With DFT (PBE), we obtain for the (110) surface plane of ZrNbCN (P4/mmm) (6.9 Å film) a vacuum work function of 2.9 eV. Calculations on CsKH₂F₄ (I422) with RPBE (remark: doubtful) yield a harmonic average of the effective mass of holes over crystal directions of 5.001 m_0. Calculations on the (001) surface plane of galena (lead sulphide) (14.7 Å film) with DFT (PBEsol) yield a nearest-neighbor distance averaged over all atoms of 2.817 Å, a film thickness t from the outermost nuclear positions of 11.59 Å and a minimum interatomic distance of 2.778 Å. With MACE-MPA-0+D3(BJ) (machine-learned potential), we obtain for a nanosheet of Bi₄Sb₂Te₉ (C2/m) (1 layer) a cleaving energy of 0.5 J m-2. Calculations on neutral antisite In on the Ga sublattice in In₂GaNAs₂ (P3m1) (24-atom cell) with DFT (PBE) yield a mean radial displacement of the defect's first coordination shell (positive outward) of 0.148 Å and a greatest distance moved by any host atom of 0.148 Å. With optB88-vdW, we obtain for the (11-20) surface plane of Ir₂GaPb (P-6m2) (5.9 Å film) a vacuum work function of 4.9 eV. Calculations on the (010) surface of IrGe (Pnma) (5.3 Å film) with WC yield an electronic density of states near the Fermi level (within about 0.2 eV) of 0.453 states/eV per atom. With rev-vdW-DF2, we obtain for Sn₃SiGeC₃ (P3m1) a ΔHf of 0.4 eV/atom. Calculations on the (100) surface plane of ordered Ba₀.₅Sr₀.₅F₂ (P4/nmm) (6.3 Å film) with DFT (PBE) (remark: doubtful: it includes the strain energy of another functional's geometry) yield a specific surface energy of 0.5 J m-2. Calculations on the (11-20) surface plane of InAl₂BP₄ (P3m1) (3.8 Å film) with DFT (r2SCAN) yield a nearest-neighbor distance averaged over all atoms of 2.166 Å, a film thickness t from the outermost nuclear positions of 2.741 Å and a minimum interatomic distance of 1.886 Å. With DFT (r2SCAN), we obtain for the (110) surface plane of LuAuSn (F-43m) (4.7 Å film) (remark: doubtful: it includes the strain energy of another functional's geometry) a specific surface energy of 1.2 J m-2. Calculations on the (010) surface plane of ordered Sn₀.₅Si₀.₅O₂ (Cmmm) (12.9 Å film) with SevenNet-0+D3(BJ) (machine-learned potential) yield a specific surface energy of 1.4 J m-2.